DFT results

Sn₆As₇P in C2, no. 5 was studied in r²SCAN+rVV10, where its formation energy per atom equals -0.1 eV atom⁻¹.
Within isotropic Eliashberg theory in r²SCAN, Pd5BH4 in C2/m is found to have a r2SCAN-based critical temperature within the isotropic Migdal–Eliashberg formalism of 1.1 K.